HSE06 run on HfP₂Ti₃ (space group I4mm) finished: formation energy = -1.18 eV/atom
HSE06 run on TaMo5Ir2 (space group P-4m2) (remark: doubtful: it includes the strain energy of another functional's geometry) finished: formation energy = -0.17 eV/atom
PET-OMat-S (machine-learned potential) run on Ag₅CdHf₆ (space group Cmm2) finished: formation energy = -0.12 eV/atom
SevenNet-l3i5 (machine-learned potential) run on LaMoN₃ (space group Pmc2₁) finished: formation energy = -0.92 eV/atom
PBEsol run on B₂C₂Lu (space group I4/mcm) finished: formation energy = -0.43 eV/atom
SCAN+rVV10 run on PoAlGaTe4 (space group I-4) finished: formation energy = -0.28 eV/atom
AM05 run on RhTi₂ (space group I4/mmm) finished: formation energy = -0.62 eV/atom
LDA run on GeO₄Sr₂ (space group I4/mmm) (remark: doubtful: it includes the strain energy of another functional's geometry) finished: formation energy = -2.81 eV/atom
LDA run on Mo3RhAl4 (space group Cmmm) finished: formation energy = -0.30 eV/atom
HSE06 run on AlAu₂Cu₉ (space group P-3m1) finished: formation energy = -0.09 eV/atom
SevenNet-l3i5 (machine-learned potential) run on Hf₆Mo₂Pd₃W (space group Cmmm) finished: formation energy = -0.47 eV/atom
LDA run on Zr2AgIn (space group P4/mmm) finished: formation energy = -0.28 eV/atom